First-principles data

We ran DFT (PBEsol) on Co2NiRuSi8 (Pmm2) and found that its density of states N(E) averaged over approximately EF ± 0.4 eV is 0.368 states/eV per atom.